compound & space group & case & functional & remark & substitutional energy [eV] \\
\hline
PdS3Se3Ta2 & - & Bi replacing Se (Bi_Se) (site 1 of 3) in a sheet, 1 of 9 replaced & GGA-PBE & - & 1.39 \\
H2TiZr & Pmmm & Mn replacing Ti (Mn_Ti), 1 of 8 replaced & r²SCAN & - & 0.65 \\
α-Ge3N4 & - & C replacing N (C_N) (site 3 of 4), 1 of 16 replaced & PET-OMat-S (machine-learned potential) & - & 2.32 \\
C3NbTaTi & P3m1 & Sn replacing Ta (Sn_Ta), 1 of 4 replaced & r²SCAN & - & 5.92 \\
rock-salt LiCl & Fm-3m & Mg substituting for Li, 1 in 27 & DFT-LDA & doubtful: it includes the strain energy of another functional's geometry & 3.22 \\
MoSi2Ti & Pmm2 & Zn replacing Si (Zn_Si) (next to 2 Mo, 6 Si and 4 Ti), 1 of 16 replaced & GGA-PBEsol & doubtful: it includes the strain energy of another functional's geometry & 1.04 \\
O2Si & R32 & Ga replacing Si (Ga_Si), 1 of 9 replaced & PET-OMat-S (machine-learned potential) & - & 5.25 \\
Ba3HfO9Ti2 & Cmm2 & P replacing O (P_O) (next to 2 Hf), 1 of 18 replaced & GGA-PBEsol & - & 7.98 \\
AuBr & Fddd & S replacing Br (S_Br), (110)-oriented, in-plane biaxial strain of +2%, 1 of 16 sites doped & GGA-PBE & - & 0.90 \\
GeSi5N8 & Pm & O substituting for N (site 1 of 8), 1 in 24 & SevenNet-0+D3(BJ) (machine-learned potential) & - & -1.57 \\
CsCl-type RuZr & - & Mn replacing Zr (Mn_Zr), 1 of 16 replaced & MACE-MPA-0 (machine-learned potential) & - & 1.47 \\
Ga5Pd & I4/mcm & Pb replacing Ga (Pb_Ga) (2-fold site), 1 of 20 replaced & GGA-PBE & doubtful: it includes the strain energy of another functional's geometry & 1.20 \\
AlAs3BGa & C2221 & Hg replacing B (Hg_B), 1 of 4 replaced & GGA-PBEsol & doubtful: it includes the strain energy of another functional's geometry & 0.90 \\
GaAlNP & P3m1 & Te substituting for P (next to 1 Al and 3 Ga), under -1% of biaxial strain in the (0001) plane (on the ordered crystal's own axes), 1 in 8 & SevenNet-0 (machine-learned potential) & - & 0.99 \\
MoTi & Pm-3m & Zr replacing Ti (Zr_Ti), 1 of 16 replaced & TPSS & doubtful: it includes the strain energy of another functional's geometry & 0.38 \\
SrSi2 & P-3m1 & Sb substituting for Si, 1 in 18 & PET-OMAD-S (machine-learned potential) & - & 0.58 \\